According to r²SCAN+rVV10, the etch step SF6(g) → 2 F (each on 1 Ti) + SF4 (on 1 Ti), where the SF4 is held only through its F, with no bond from its S to the surface (SF6 breaking its S-F bond) on clean TiC(100) surface (1.21 nm² surface cell) (remark: not checked against measurements) has an adsorption energy before reaction (negative if bound) of -0.30 eV and an E(product) − E(separated reactants) of -2.80 eV.

At the HSE level, La substituting for Hf adjacent to Ta substituting for Hf (LaHf–TaHf) in m-HfO2 (charge +1, spin 1/2, about C1 symmetry, nucleus: Hf with 7 O at 2.03 to 2.28 Å, 3.89 Å from the atom with the most spin) shows a Voronoi atomic spin population ρ of 0.004 electrons, a net p-electron spin within the atom's projector augmented-wave sphere of 0.001 electrons and a N_d↑ − N_d↓ in the atom's PAW sphere of 0.002 electrons.